Computed values

Al2AsP (space group P-4m2) by DFT (PBEsol) (remark: doubtful: it includes the strain energy of another functional's geometry) => enthalpy of mixing ΔH_mix from the F-43m end members AlP and AlAs 6.557 meV per atom
Al4As3P (space group P-43m) by HSEsol (remark: doubtful: it includes the strain energy of another functional's geometry) => enthalpy of mixing ΔH_mix from the F-43m end members AlP and AlAs 4.870 meV per atom